formula & case & theory & mean distance from titanium to the coordinated chlorine atoms [angstrom] & mean bond length ⟨Ti–O$_{oxo}$⟩ [angstrom] & mean Ti–OH bond distance [angstrom] & number of hydrogen bonds donated to outer-sphere water molecules & number of solute–outer water hydrogen bonds with the solute as acceptor \\
\hline
aqueous [TiO2Cl(OH)]²⁻ & tetrahedral, singlet & B3LYP-D4/C-PCM with 12 explicit outer waters & 2.348 & 1.744 & 1.875 & 1 & 7 \\
aqueous [TiOCl3(OH)]²⁻ & square pyramidal, singlet & B3LYP-D4/C-PCM with 12 explicit outer waters & 2.477 & 1.647 & 1.873 & 1 & 9 \\